First-principles data

a-SiO2 with a free-OH surface coverage of 1.4 groups/nm², etch step (*O)3Si(OH) + HCl(g) → (*O)3SiCl + H2O(g) (HCl replacing OH), at the Si that starts bonded to O at 1.62, O at 1.64, O at 1.64 and O at 1.66 Å, whose 1.62 Å bond breaks, 1.45 nm² cell; RPBE//r2SCAN+rVV10 (remark: not checked against measurements; one patch of a glass that a learned potential made; one site of one small amorphous model; other bonds change too; the surface is metastable, as it has a lower form); E(separated products) − E(separated reactants) 0.10 eV; energy of reaction from infinitely separated reactants to surface-bound products prior to desorption 0.14 eV; desorption energy E_des of the volatile product -0.04 eV
the reaction CH2C(O)O* → CH2* + CO2* on Mo(111); optB88-vdW//rev-vdW-DF2 (remark: not checked against measurements); reaction energy for separately adsorbed reactants and products 0.30 eV
the reaction CH3CH2CH2CH2* → CH3CH2CHCH2* + H* on Ru(10-11); rev-vdW-DF2 (remark: not checked against measurements); reaction energy for separately adsorbed reactants and products -0.49 eV